Calculated properties

[ωB97M-V//ωB97X-D3(BJ)] gaseous CoCp(CO)(py)⁻, doublet, anion of: carbonyl(cyclopentadienyl)(pyridine)cobalt (remark: spin-contaminated): quartet-state electronic energy with respect to the doublet state = 0.15 eV